Compound; Space group; Method; Result
two-layer pseudowollastonite (CaSiO3); -; hybrid DFT (HSE06); calculated smallest direct band-gap energy Eg,dir 6.59 eV
LaZnGa2AlP4O; R3m; hybrid DFT (HSE06); "calculated smallest direct band-gap energy Eg,dir 1.90 eV; D_calc 4.26 g/cc"
Ge2 In1 Te1; #164; hybrid DFT (HSE06); "calculated smallest direct band-gap energy Eg,dir 0.52 eV; calculated Eg^SOC 0.41 eV"
C10 Mg1 Si10; #160; hybrid DFT (HSE06); "calculated smallest direct band-gap energy Eg,dir 4.05 eV; E_hull (compound itself excluded from the hull) 24 meV per atom"